With DFT-r2SCAN, we obtain for the (022̄1) facet of SnGe₂ in P3̄m1, #164 a surface formation energy of 1.0 J/m².